Simulation summary

PBE+D3(BJ) gives In₄Te₂SeS (P3m1) (P3m1 site ordering, fraction of unlike pairs = 25%) a mean atomic volume of 31.4 Å³/atom. PET-OMAD-S+D3(BJ) (machine-learned potential) gives InGaSe2 (R3m) a min. optical phonon freq. at Γ (imag. as negative) of 27.76 cm^-1. r2SCAN predicts that Sc₃GaAlN₅ (I4mm) has a CBM effective mass of 0.28 m_e. LDA gives Bi₂RuTiO₆ (R3) a mean atomic volume of 11.7 Å³/atom. SevenNet-0 (machine-learned potential) predicts that La2BiAlO6 (C2/m) has a min. optical phonon freq. at Γ (imag. as negative) of 62.33 cm^-1. PET-OMat-S (machine-learned potential) predicts that Cu₇Ni (Fm3̄m) (under biaxial strain of -1.6% in the (001) plane) has a mean atomic volume of 11.5 Å³/atom. MACE-MPA-0 (machine-learned potential) gives CsCl-type ruthenium monosilicide an incompressibility of 308 GPa. PBE+D3 gives MgAg2In (Fm-3m) (-4.5% uniaxial strain along [111], other dimensions held) a uniaxial stress (+ tensile, − compressive) of -7.146 GPa.